1. GdPaIr4 (F-43m): r2SCAN meta-GGA modulus of rigidity (G) 89 GPa, modulus of elasticity in tension 236 GPa
2. monoclinic BiTlO2 (P21/m): r2SCAN+rVV10 modulus of rigidity (G) 20 GPa, modulus of elasticity in tension 48 GPa
3. Sc2TiNi2Si3 (Cmcm): DFT (PBE) modulus of rigidity (G) 66 GPa, modulus of elasticity in tension 170 GPa
4. AlGeMoO6 (Cmmm): r2SCAN+U modulus of rigidity (G) 144 GPa, modulus of elasticity in tension 362 GPa
5. monoclinic Ni3MgK2O8 (C2/m): r2SCAN+rVV10 modulus of rigidity (G) 52 GPa, modulus of elasticity in tension 132 GPa
6. Ti2Ta5B4N5 (P-6m2): r2SCAN meta-GGA modulus of rigidity (G) 199 GPa, modulus of elasticity in tension 496 GPa
7. CaPtSi (P213): r2SCAN meta-GGA modulus of rigidity (G) 23 GPa, modulus of elasticity in tension 64 GPa
8. trigonal lithium aluminium hydride (LiAlH4) (P3121): r2SCAN meta-GGA modulus of rigidity (G) 3.7 GPa, modulus of elasticity in tension 10 GPa